orthorhombic MgGeN₂ (Pna2₁, No. 33) / DFT-PBEsol (remark: without LO-TO splitting) / highest-frequency Γ mode without LO–TO splitting: 772 1/cm
tetragonal ordered MgS₀.₂₅Te₀.₇₅ (P-4m2, No. 115) / PET-MAD-S 1.6 (machine-learned potential) (remark: without LO-TO splitting) / highest-frequency Γ mode without LO–TO splitting: 329 1/cm